formula	space group	functional	mode-averaged phonon linewidth normalized by frequency at 300 K with the r2SCAN meta-GGA [%]
Ag6TcF12	R-3	Boltzmann equation in r²SCAN	16.3